DFT results

formula, symmetry, method, result
C13H11ClCuN3, "Cmc21, No. 36", r2SCAN+rVV10, elastic stiffness constant C44 7.3 GPa; elastic stiffness constant C55 3.5 GPa; elastic stiffness constant C66 3.8 GPa
NiPt5, "C2/m, No. 12", DFT-r2SCAN, N(EF) with SOC 0.95 per eV per atom; binding energy per atom relative to free atoms (SOC included) 5.11 eV/atom
Ca2In4Bi3, C2/m, r2SCAN+rVV10, ⟨V_Bader⟩(Ca) 15.4 Å3; ⟨V_Bader⟩(In) 28.4 Å3; ⟨V_Bader⟩(Bi) 36.8 Å3
MgZr2Ni9, "P4/mmm, No. 123", DFT-r2SCAN, ⟨V_Bader⟩(Mg) 4.8 Å3; ⟨V_Bader⟩(Zr) 12.0 Å3; ⟨V_Bader⟩(Ni) 13.4 Å3
V4O7F5, "P1, No. 1", r2SCAN+U, largest sphere-integrated spin magnetic moment 0.70 μ_B
tellurium trioxide, "Pna21, No. 33", DFT-r2SCAN, "mh* along c 3.3 m_0; m*h,b 4.8 m_0; effective mass of holes in the a direction 12 m_0"
Y5Si2B8, "P4/mbm, No. 127", DFT-r2SCAN, ⟨V_Bader⟩(Y) 14.7 Å3; ⟨V_Bader⟩(Si) 28.1 Å3; ⟨V_Bader⟩(B) 10.4 Å3
C18H15NO3, "P-1, No. 2", r2SCAN+rVV10, Vzz(N) -8.80 ×10²¹ V/m²; ηQ(N) 0.04; magnitude of the N quadrupole coupling constant 4.35 MHz; frequency of the uppermost N NQR line 3.31 MHz